Calculated properties

Q: What does r2SCAN+rVV10 give for monoclinic Rb₂Cu₂CdCl₆ [#12]?
A: The mean electron mass is 0.41 electron masses.

Q: What does r2SCAN give for monoclinic Sc₂Ti₂N₃ [#12]?
A: The elastic constant (C44) is 152 GPa, the elastic constant (C55) is 130 GPa, the elastic constant (C66) is 141 GPa, the elastic constant (C15) is 46.3 GPa, the elastic constant (C25) is -4.5 GPa and the elastic constant (C35) is 6.6 GPa.